DFT results

Q: What does PBEsol (partly with r2SCAN force constants) + T-matrix give for substitutional S on the C site in 3C-SiC (defect charge of +2) (remark: not checked against measurements; the defect's scattering is probably a little low; a weak resonance can come from the cell's size)?
A: The frequency of resonant phonon scattering is 6.8 THz.